Computed values

Q: What does r2SCAN+rVV10 give for one HCl molecule in amorphous SiO2 (at one cell's bottleneck, in a ring of 7 Si and 7 O atoms, centred 2.22 Å from the nearest atom of the undisturbed glass, closest contact H to O 2.04 Å) (remark: not checked against measurements; a learned potential made the glass)?
A: The percolation barrier for permeation through the glass, measured from the free gas is 1.32 eV, the activation energy for diffusion, from the most stable site to the top of the easiest path through the glass is 1.78 eV and the ZPE correction to the activation energy of permeation is 0.09 eV.

Task: estimate the optB88-vdW//rev-vdW-DF2 result for CH₂C* → CHC* + H* on Pt(111) (remark: the same calculation in rev-vdW-DF2 missed its lab check).
Answer: Ea from the adsorbed reactant 1.55 eV

Task: estimate the BEEF-vdW on rescaled rev-vdW-DF2 geometries result for subsurface interstitial H under the Al-terminated RuAl(100) surface (1.4 H atoms/nm², most stable site 2.15 to 4.3 Å deep) (remark: the same calculation in rev-vdW-DF2 missed its lab check on pure metals).
Answer: hydrogen absorption energy E_abs referenced to gas-phase 1/2 H₂ (negative values are exothermic) 0.60 eV and energy referenced to hydrogen adsorbed on the surface 0.83 eV

Task: estimate the ωB97M-V/SMD//B3LYP-D4 with 12 explicit outer waters and a learned potential's vibrations result for the aqueous conversion of [Si(C3H3O4)(OH)3(H2O)] (trigonal bipyramidal, singlet, ligand bound by 1 carboxyl O, protonated at carboxyl O) to [Si(C3H3O4)(OH)3] (tetrahedral, singlet, ligand bound by 1 carboxyl O, protonated at carboxyl O) (balanced by liquid water; ligand, in any protonation state: malonate) (remark: not checked against measurements; unsure by about 10 kJ/mol).
Answer: standard-state Gibbs free energy change (25 °C) 13.0 kJ mol⁻¹

Task: estimate the r2SCAN ΔSCF result for an O atom (bonded to 2 Hf at 2.02 to 2.07 Å and 1 Mo at 2.02 Å; 2.1 Å into the monoclinic HfO2(010) from the electrode's outer plane) in a stack of monoclinic HfO2(010) between Mo(110) electrodes (remark: atoms' shifts narrowly missed their lab check; one small model of the interface; the shift's zero is unsure by a few tenths of an eV).
Answer: O 1s core-electron binding energy shift (ΔCEBE), zeroed at the mean 3 to 5.5 Å from the metal in the monoclinic HfO₂(010) layer -0.91 eV

Task: estimate the ωB97X-D3(BJ) result for gas-phase ligand exchange between ZrCl₄ and Al(CH₃)₃ to form Zr(CH₃)Cl₃ and Al(CH₃)₂Cl.
Answer: ΔrS(298 K, 1 bar) 21.4 J/(mol K) and zero-point energy difference (products minus reactants) -1.0 kJ mol⁻¹

Task: estimate the PBEsol (partly with r2SCAN force constants) + T-matrix and Boltzmann transport result for V_In in cubic indium phosphide (space group #216) (charge state -3, free-carrier scattering neglected, defect concentration 1 × 10²⁰ cm⁻³) (remark: the same calculation in r2SCAN missed its lab check on dopants that give free carriers; the defect's scattering is probably a little low; the change in the bonds probably reaches beyond the atoms calculated; from a small supercell, whose images affect the defect strongly; a lower structure may have been missed; this charge state may not be the stable one).
Answer: reduction in lattice thermal conductivity at room temperature 76 % and 1/κ_defective − 1/κ_pristine at room temperature 63 m K/kW

Task: estimate the r2SCAN result for chlorine interstitial (Cl_i) in a-InGaZnO₄ quenched at a rate of 270 K/ps (charge -1, as a chloride ion, with Cl bonded to Zn at 2.47 Å, Zn at 2.52 Å, Ga at 2.53 Å) (remark: a learned potential made the glass).
Answer: highest harmonic vibrational frequency of the defect atoms (host fixed) 266 1/cm and Bader effective charge of that Cl -0.69 e

Task: estimate the r2SCAN+rVV10//rev-vdW-DF2 result for the reaction IrCp(CO)* → Ir(CO)* + (Cp)* on Ir(111) (remark: this method puts whole depositions too far uphill).
Answer: reaction energy at infinite separation of the adsorbed species 0.08 eV

Task: estimate the ωB97M-V/SMD//B3LYP-D4 with no outer waters result for the aqueous species RuO₄⁻ (tetrahedral, doublet).
Answer: Ru–O(oxo) WBI 1.24

Task: estimate the rev-vdW-DF2 result for the reaction between adsorbed SiH₄ and one chlorine adatom yielding surface-bound SiH₃ and HCl on the Si-terminated (011) face of PtSi (axes chosen so that b < a < c) (remark: this method missed its lab check; a lower path, on which other bonds change too, may exist).
Answer: transition-state energy relative to the separately adsorbed reactants 1.39 eV

Q: What does B3LYP-D4/C-PCM with no outer waters give for the aqueous species MoF₃(OH)(H₂O)₂⁻ (octahedral, S = 3/2)?
A: The largest harmonic vibrational wave number ν̃ is 3815 1/cm.

Q: What does r2SCAN give for K_i in amorphous Nb₂O₅ (total cell charge +1, mean over cells of the lowest-energy site) (remark: this method missed its lab check; a learned potential made the glass)?
A: The nearest-neighbour distance from K is 2.62 Å.

Q: What does DD-r2SCAN give for a silver-for-hafnium substitution in monoclinic hafnium oxide (overall spin moment 1 μB when the defect charge is -2, 0 μB when it is -3) (remark: the host also self-traps holes; such values missed their lab check)?
A: The emission linewidth at 0 K for hole capture by the -3 charge state is 0.44 eV.

Task: estimate the HSE06-D3(BJ)//r2SCAN+rVV10 result for the reaction O-[C4H12NSi]* + MoO2Cl2 → O-MoOCl2(O[C4H12NSi])* at a full inhibitor layer of bis(dimethylamino)dimethylsilane (bound by SiMe2(NMe2)2 + H* → SiC4H12N* + C2H7N; 2.0 per nm²) on non-crystalline TiO₂ with 4.1 surface OH groups per square nanometer (A = 1.46 nm² per cell) (remark: not checked against measurements; one patch of a glass that a learned potential made).
Answer: ETS − E(separated reactants) -0.34 eV, transition-state energy relative to the adsorbed state 0.94 eV and ΔE, separated reactants → adsorbed products -1.19 eV

Q: What does B2GP-PLYP-D3(BJ)//ωB97X-D3(BJ) give for the reaction WOBr₃(g) + e⁻ → WBr₃(g) + O⁻(g) (remark: not checked against measurements)?
A: The thermochemical threshold at 0 K is 5.98 eV.

Q: What does LC-ωPBE-D3(BJ)/SMD//B3LYP-D4 with no outer waters and a literature proton hydration energy give for the ionization equilibrium [MnF(H₂O)₅]⁺ ⇌ H⁺ + [MnF(OH)(H₂O)₄] in aqueous media (remark: the same calculation in ωB97M-V/SMD missed its lab check; the method's mean absolute error on like measurements is 4.1 log units)?
A: The acid dissociation exponent at 25 °C is 14.7.

Task: estimate the transition-state theory on HSE06-D3(BJ)//r2SCAN+rVV10 result for the reaction O-H* + HfCl4 → O-HfCl3* + HCl at a full inhibitor layer of bis(dimethylamino)dimethylsilane (bound by SiMe2(NMe2)2 + H* → SiC4H12N* + C2H7N; 1.8 per nm²), less one molecule per cell, on non-crystalline Al₂O₃ with 7.2 surface OH groups per square nanometer (1.11 nm² slab cell, gas phase at 10 Pa) (remark: not checked against measurements; one patch of a glass that a learned potential made; the slab has a lower form; with estimated vibrations).
Answer: log10 of net reaction events per site per second at 150 °C, disregarding competing reactions 1.5, log10 of net reaction events per site per second at 250 °C, disregarding competing reactions 3.5 and log10 of net reaction events per site per second at 350 °C, disregarding competing reactions 4.0

Task: estimate the rev-vdW-DF2 result for SiI₃ adsorbed on the Cu(111) surface (remark: some starts fell apart, so it may be short-lived).
Answer: q_Bader(ads) -0.16 e, work function shift on adsorption at 1 adsorbate per 0.9 nm² -0.25 eV and highest harmonic wavenumber of the adsorbate 273 1/cm

Task: estimate the r2SCAN+rVV10 result for one Sb adatom on free-standing monolayer 1H-MoS₂ with a 21.8° pentagon-heptagon tilt boundary containing Mo-Mo bonds (adatom at its binding site) (remark: this method missed its lab check).
Answer: distance from the sheet's mid-plane 2.30 Å

Q: What does harmonic transition-state theory on optB88-vdW//rev-vdW-DF2 give for the reaction Mo((CH3)3CN)2(N(CH3)2)N* → Mo((CH3)3CN)2(N(CH3)2)* + N* on Mo/N-terminated β-Mo2N(001) (remark: the same calculation in rev-vdW-DF2 missed its lab check on barriers; the program warned about an electronic state)?
A: The decadic logarithm of the forward rate coefficient in s⁻¹ at 200 °C is 2.8, the decadic logarithm of the forward rate coefficient in s⁻¹ at 300 °C is 4.6, the decadic logarithm of the forward rate coefficient in s⁻¹ at 400 °C is 5.9 and the log10(k_rev/s⁻¹) at 300 °C, per site at unit coverages is 3.3.

Task: estimate the transition-state theory on rev-vdW-DF2//r2SCAN+rVV10 (no better than guessing on published processes) result for the initial uptake of RuO4 after the inhibitor CF3COOH (100 Pa; a full layer wherever it stays) on bare TiN(100) versus amorphous SiO2 with 4.1 OH per nm² (precursor at 10 Pa) (remark: this method missed its lab check on sticking probabilities; first steps on ideal surfaces, not a film's selectivity; one patch of a glass that a learned potential made; the limits are for a further step that takes 1 s or no time; the slab has a lower form; this approach missed its lab check on selectivity; uptake on TiN(100) is rough).
Answer: lower limit of log10 of the uptake rate on TiN(100) over that on SiO₂ at 150 °C -21.2, lower limit of log10 of the uptake rate on TiN(100) over that on SiO₂ at 250 °C -17.2, lower limit of log10 of the uptake rate on TiN(100) over that on SiO₂ at 350 °C -16.0, upper limit of log10 of the uptake rate on TiN(100) over that on SiO₂ at 150 °C -8.7, upper limit of log10 of the uptake rate on TiN(100) over that on SiO₂ at 250 °C -4.8 and upper limit of log10 of the uptake rate on TiN(100) over that on SiO₂ at 350 °C -1.9

Task: estimate the ωB97M-V/C-PCM//B3LYP-D4 result for the aqueous cleavage of the Sn-O bond of Sn(OH)3-OZn(OH)(H2O)2 (a cluster model of an oxide of In, Ga, Zn or Sn, such as IGZO or ITO) by HF with H3O⁺ (via initial addition of the incoming ligand to the metal, 1 M etchant as a preformed complex, 3 added explicit waters) (remark: this method missed its lab check; the change with temperature is unreliable; the metal has fewer neighbors than in many solids, so may react far more easily than its film; the metal may hold too few waters; ωB97M-V's barriers on metals are below measured ones; forms with a further bridge, which can be much lower, were left out).
Answer: log10 k (Eyring, per bond, k in s⁻¹, 80 °C, 1 M preassociated etchant) 5.8

Q: What does r2SCAN + harmonic transition-state theory give for a Si-centred dangling bond with mixed Si₂Ge back-bonding in HfO₂/SiO₂/Si₀.₇₅Ge₀.₂₅(001) strained to Si (0.4 Å into the Si0.75Ge0.25 from interface 1, the upper (001) face of Si0.75Ge0.25 against SiO2, total charge 0, reaction: Si-H → bare Si + H in a nearby bond) (remark: one path at one site in one model; the products have a lower arrangement; only H's modes are counted; no tunnelling; the same calculation in HSE06 missed its lab check)?
A: The kr,H/kr,D at 125 °C is 2.0 and the kr,H/kr,D at 400 °C is 1.6.

Q: What does PBEsol on r2SCAN+rVV10 geometries give for a slab model of the tetragonal Hf₀.₅Zr₀.₅O₂ (101) surface (P42/nmc, free-standing, 3 cation layers) (orientation given in the axes of a 3.6 × 3.6 × 5.2 Å cell, Hf planes alternating with Zr planes, 4 H₂O per surface, in-plane cell area 45 Å²) (remark: not checked against measurements)?
A: The bulk energy of the parent phase with respect to monoclinic P21/c bulk is 106.6 meV per cation.

Task: estimate the transition-state theory on r2SCAN+rVV10 result for MoCl5 adsorbed on a full inhibitor layer of N,N-dimethylaniline (bound by PhNMe2 → C8H10N* + ½ H2; 2.0 per nm²) on bare Mo(110) (1.54 nm² cell, gas at 10 Pa) (remark: not checked against measurements; with estimated vibrations).
Answer: lg θeq for molecular adsorption at 400 °C, with no reactions considered 0.0

Q: What does scalar-relativistic r2SCAN give for a pair of neutral N and Hg atoms in vacuum (lowest electronic state obtained, classical binary collision, repulsive part of the potential only, mercury on nitrogen at rest, incident energy in the lab frame) (remark: not checked against measurements)?
A: The elastic stopping cross section at 1532 eV is 559 eV Å², the elastic stopping cross section at 4596 eV is 1010 eV Å², the elastic stopping cross section at 15321 eV is 1730 eV Å² and the elastic stopping cross section at 45963 eV is 2470 eV Å².

Q: What does rev-vdW-DF2 give for Ta(NH)I₅ adsorbed on the N termination of epsilon-TaN(101̄1) (remark: a pose with a barely broken bond is lower; some starts fell apart, so it may be short-lived)?
A: The N-H bond length of the adsorbed species is 1.06 Å.

Q: What does rev-vdW-DF2 give for the reaction Ti(cyclo[CCHCHCHCH])(CH3)2(Cp)* → Ti(CH3)2(Cp)* + cyclo[CCHCHCHCH]* on Al-terminated Al3Ti(110) (remark: the barrier may be too low, as DFT didn't follow the whole path)?
A: The dTS(Ti-C), breaking bond is 3.21 Å, the transition-state imaginary-mode wavenumber with immobile slab atoms, sign dropped is 44 1/cm, the net charge on the adsorbate at the saddle point (Bader partitioning) is -1.19 e and the ΔE_ZPE‡ for the forward reaction is -0.10 eV.

Task: estimate the r2SCAN+rVV10 result for a surface Ru atom (bonded to 3 H and 9 Ru, and to Al of the adsorbate; 0.1 Å above the adsorbate-free surface's top heavy atom) beside intact adsorbed AlCl3 on Ru(0001) with 1 ML of H in fcc sites (adsorbate coverage of 0.99 per nm²).
Answer: bond length d(Ru-H) 1.76 Å, length of the shortest ruthenium–ruthenium bond 2.69 Å, maximum Ru–Ru bond length 2.72 Å and d(Ru–Al_ads) 2.78 Å

Q: What does ωB97X-D3(BJ) give for gaseous NbMe2 (name: dimethylniobium)?
A: The zero-point energy is 1.824 eV.

Q: What does scalar-relativistic PBE0 give for a pair of neutral Al and Re atoms in vacuum (lowest-energy state found, with respect to the isolated atoms) (remark: not checked against measurements; lacks spin-orbit coupling, which matters here)?
A: The two-body interaction energy at 0.9 Å separation is 178.4 eV, the two-body interaction energy at 1 Å separation is 113.7 eV, the two-body interaction energy at 1.1 Å separation is 72.90 eV, the two-body interaction energy at 1.2 Å separation is 47.11 eV, the two-body interaction energy at 1.3 Å separation is 30.88 eV and the two-body interaction energy at 1.4 Å separation is 19.99 eV.